DFT results

crystal; symmetry; case; theory; result
ZrWC2; P-6m2; +1% biaxial strain in the (0001) plane; DFT (PBEsol); min. optical phonon freq. at Γ (imag. as negative) 134.8 cm-1
Fe6SnGe2Si3; P3m1; -; DFT (PBE); "density of states N(E) averaged over approximately EF ± 0.4 eV 0.845 states/eV per atom; spin polarisation near the Fermi level -59.95 %; largest atomic spin magnetic moment 1.168 Bohr magnetons"
Zr2Ti3N5; C2/m; -; PET-OMAD-S (machine-learned potential); min. optical phonon freq. at Γ (imag. as negative) 148.5 cm-1
YScGaN3; P3m1; -3% biaxial strain in the (0001) plane, other dimensions held; HSE06 hybrid DFT; computed direct band gap 2.789 eV